niobium chromium iron boride Nb4CrFeB4 (P4/m, no. 83) | DFT-PBEsol | D_calc: 7.791 g/cc | average distance from each atom to its closest neighbor: 2.155 Å | unit-cell edge length a: 5.865 Å | c-axis lattice parameter: 3.239 Å | avg. distance from Fe to its 4 NNs: 2.390 Å | avg. distance from Cr to its 4 NNs: 2.362 Å
Ge8IrNi2PtZr4 (Cm, no. 8) | DFT-PBEsol | D_calc: 8.891 g/cc | average distance from each atom to its closest neighbor: 2.500 Å | unit-cell edge length a: 11.32 Å | b-axis lattice constant: 7.561 Å | c-axis lattice parameter: 8.487 Å | angle between the a and c axes of the conventional cell: 131.8 °
BaO3Sb (C2/m, no. 12) | DFT-r2SCAN | D_calc: 6.704 g/cc | average distance from each atom to its closest neighbor: 2.197 Å | unit-cell edge length a: 10.37 Å | b-axis lattice constant: 5.987 Å | c-axis lattice parameter: 6.005 Å | angle between the a and c axes of the conventional cell: 125.3 °
barium strontium zinc oxide Ba2SrZn3O6 (C2, no. 5) | DFT-HSE06 | D_calc: 5.567 g/cc | average distance from each atom to its closest neighbor: 2.091 Å | unit-cell edge length a: 10.07 Å | b-axis lattice constant: 5.837 Å | c-axis lattice parameter: 6.640 Å | angle between the a and c axes of the conventional cell: 91.20 °
Na3HClF (C2/m) | DFT-HSE06 | D_calc: 2.050 g/cc | average distance from each atom to its closest neighbor: 2.421 Å | unit-cell edge length a: 18.33 Å | b-axis lattice constant: 3.573 Å | c-axis lattice parameter: 6.525 Å | angle between the a and c axes of the conventional cell: 109.4 °
lanthanum bismuth indium oxide La3BiIn4O12 (Pm, no. 6) | DFT-r2SCAN | D_calc: 7.546 g/cc | average distance from each atom to its closest neighbor: 2.204 Å | unit-cell edge length a: 5.701 Å | b-axis lattice constant: 8.241 Å | c-axis lattice parameter: 5.981 Å | angle between the a and c axes of the conventional cell: 90.68 °
CaPd4Zn2 intermetallic (I4/mmm, no. 139) | DFT-r2SCAN | D_calc: 8.597 g/cc | average distance from each atom to its closest neighbor: 2.682 Å | unit-cell edge length a: 6.606 Å | c-axis lattice parameter: 5.280 Å | avg. distance from Pd to its 11 NNs: 2.825 Å
V3Cr5 (Im-3m) | DFT-r2SCAN | D_calc: 7.212 g/cc | average distance from each atom to its closest neighbor: 2.490 Å | unit-cell edge length a: 5.750 Å | avg. distance from Cr to its 8 NNs: 2.490 Å
Pb6S5Se (P-62m, no. 189) | DFT-r2SCAN | D_calc: 7.470 g/cc | average distance from each atom to its closest neighbor: 3.007 Å | unit-cell edge length a: 7.185 Å | c-axis lattice parameter: 7.371 Å | avg. distance from S to its 6 NNs: 3.013 Å | avg. distance from Se to its 6 NNs: 3.071 Å
Ag2SeS3 (Cc) | DFT-HSE06 | D_calc: 4.657 g/cc | average distance from each atom to its closest neighbor: 2.301 Å | unit-cell edge length a: 6.613 Å | b-axis lattice constant: 11.40 Å | c-axis lattice parameter: 7.967 Å | angle between the a and c axes of the conventional cell: 111.9 °
Ag3Br2Cl6Cu (Cm, no. 8) | r2SCAN+D3(BJ) | D_calc: 4.363 g/cc | unit-cell edge length a: 13.32 Å | b-axis lattice constant: 7.125 Å | c-axis lattice parameter: 7.154 Å | angle between the a and c axes of the conventional cell: 121.6 °
La3PSb5Y3 (P1, no. 1) | DFT-r2SCAN | D_calc: 5.851 g/cc | average distance from each atom to its closest neighbor: 3.055 Å | unit-cell edge length a: 7.717 Å | b-axis lattice constant: 7.717 Å | c-axis lattice parameter: 7.718 Å | avg. distance from La to its 6 NNs: 3.196 Å
Br3CeCs2I3 (P1, no. 1) | DFT-r2SCAN | D_calc: 4.342 g/cc | average distance from each atom to its closest neighbor: 3.106 Å | unit-cell edge length a: 6.722 Å | b-axis lattice constant: 8.130 Å | c-axis lattice parameter: 8.172 Å | average Br nearest-neighbor distance: 2.776 Å
La2Cu5Au intermetallic (Amm2, no. 38) | DFT-r2SCAN | D_calc: 8.410 g/cc | average distance from each atom to its closest neighbor: 2.641 Å | unit-cell edge length a: 4.325 Å | b-axis lattice constant: 6.361 Å | c-axis lattice parameter: 11.37 Å | avg. distance from Au to its 12 NNs: 3.016 Å
manganese copper iron germanide MnCu3Fe2Ge6 (C2/m, no. 12) | DFT-r2SCAN | D_calc: 7.274 g/cc | average distance from each atom to its closest neighbor: 2.465 Å | unit-cell edge length a: 10.18 Å | b-axis lattice constant: 8.172 Å | c-axis lattice parameter: 4.949 Å | angle between the a and c axes of the conventional cell: 118.4 °
BCRu (Amm2, no. 38) | DFT-PBEsol | D_calc: 7.703 g/cc | average distance from each atom to its closest neighbor: 1.741 Å | avg. distance from B to its 3 NNs: 1.574 Å | avg. distance from C to its 3 NNs: 1.574 Å
Ag3CuSi2Te8Zn2 (C2, no. 5) | DFT-PBEsol | D_calc: 5.848 g/cc | average distance from each atom to its closest neighbor: 2.588 Å | unit-cell edge length a: 8.560 Å | b-axis lattice constant: 12.34 Å | c-axis lattice parameter: 8.574 Å | angle between the a and c axes of the conventional cell: 90.01 °
nickel cadmium oxide Ni3CdO7 (R-3, no. 148) | DFT-HSE06 | D_calc: 5.369 g/cc | average distance from each atom to its closest neighbor: 1.858 Å | unit-cell edge length a: 7.364 Å | c-axis lattice parameter: 15.83 Å | avg. distance from Cd to its 4 NNs: 2.171 Å
Zr4Ir4Cu4Al3Ga (P-43m) | DFT-r2SCAN | D_calc: 10.28 g/cc | average distance from each atom to its closest neighbor: 2.713 Å | unit-cell edge length a: 6.288 Å | avg. distance from Al to its 8 NNs: 2.718 Å | avg. distance from Ga to its 8 NNs: 2.738 Å
ordered CsPbI1.5Br1.5 (Pmc2_1, no. 26) | DFT-HSE06 | D_calc: 4.912 g/cc | average distance from each atom to its closest neighbor: 3.234 Å | unit-cell edge length a: 4.733 Å | b-axis lattice constant: 17.58 Å | c-axis lattice parameter: 10.57 Å | average Br nearest-neighbor distance: 3.022 Å
BaGeTe3 (P-1) | DFT-PBEsol | D_calc: 5.541 g/cc | average distance from each atom to its closest neighbor: 2.775 Å | unit-cell edge length a: 5.804 Å | b-axis lattice constant: 7.647 Å | c-axis lattice parameter: 8.122 Å | avg. distance from Ge to its 4 NNs: 2.616 Å
K4Ag2SbBi (Amm2) | DFT-r2SCAN | D_calc: 4.168 g/cc | average distance from each atom to its closest neighbor: 3.160 Å | unit-cell edge length a: 6.315 Å | b-axis lattice constant: 10.57 Å | c-axis lattice parameter: 8.390 Å | avg. distance from Ag to its 3 NNs: 2.870 Å
BiSbIn2O6 (R3) | DFT-r2SCAN | D_calc: 7.271 g/cc | average distance from each atom to its closest neighbor: 2.088 Å | unit-cell edge length a: 5.910 Å | c-axis lattice parameter: 14.87 Å | avg. distance from Bi to its 6 NNs: 2.464 Å | avg. distance from Sb to its 6 NNs: 2.413 Å
ordered Ta0.75Nb0.25CrB2 (Cm, no. 8) | DFT-r2SCAN | D_calc: 9.806 g/cc | average distance from each atom to its closest neighbor: 2.042 Å | unit-cell edge length a: 8.865 Å | b-axis lattice constant: 6.066 Å | c-axis lattice parameter: 6.265 Å | angle between the a and c axes of the conventional cell: 110.8 °